Computed values

formula  symmetry  system  functional  result  experimental value
InSn3O  Pm-3m  -  LDA  average volume per atom 21.9 Å3/atom  -
B3 BeSe  -  (111) in-plane biaxial strain of -1.2%  r2SCAN  calculated band gap 3.04 eV  unstrained BeSe (F-43m): band gap 4.2 eV
Cu3Sc  Fm-3m  -  HISS  average volume per atom 14.5 Å3/atom  -
stannite HgCu2GeS4  -  (110) in-plane biaxial strain of -1%  PET-OMAD-S (machine-learned potential)  strain energy 1.501 meV atom⁻¹; mean in-plane stress σ∥ (positive = tensile) -1.254 GPa  -